* perovskite SrZrO3 with 1 Mg and 2 Ta both substituting for Zr per 8 formula units, most stable configuration found, cell and ions fully relaxed, P-1 symmetry: r2SCAN+rVV10 (remark: not checked against measurements) effective coordination number of Mg 5.9, largest displacement of Mg from its ideal site 0.00 Å, mean bond length of Ta 1.989 Å, shortest bond of Ta 1.958 Å, effective coordination number of Ta 6, largest displacement of Ta from its ideal site 0.00 Å